Simulation summary

Ru2TaSn (I4/mmm, No. 139) | r²SCAN | average interband ε₂ between 800 and 2500 nm: 12
C8H7FO2 (P21/c, No. 14) | r2SCAN+rVV10 shifted to the HSE06 gap | refractive index for 589 nm light polarised parallel to the a-axis: 1.58 | refractive index at 589 nm normal to the ab plane: 1.91 | refractive index for 589 nm light polarised parallel to the b-axis: 1.96